First-principles data

4H-SiC, Cu interstitial defect, global-minimum configuration found for each charge state by DD-r²SCAN (remark: not checked against measurements) → lowest principal value of the elastic dipole (positive if it expands the crystal) (charge +1, Fermi level at the valence band top) 11.7 eV, middle principal value of the elastic dipole (positive if it expands the crystal) (charge +1, Fermi level at the valence band top) 16.2 eV, highest principal value of the elastic dipole (positive if it expands the crystal) (charge +1, Fermi level at the valence band top) 16.2 eV
monoclinic HfO2 (P21/c), complex of Al incorporated on the Hf sublattice and a Li interstitial defect, global-minimum configuration found for each charge state by DD-r²SCAN (remark: not checked against measurements) → lowest principal value of the elastic dipole (positive if it expands the crystal) (charge 0) -14.2 eV, middle principal value of the elastic dipole (positive if it expands the crystal) (charge 0) -1.6 eV, highest principal value of the elastic dipole (positive if it expands the crystal) (charge 0) 0.5 eV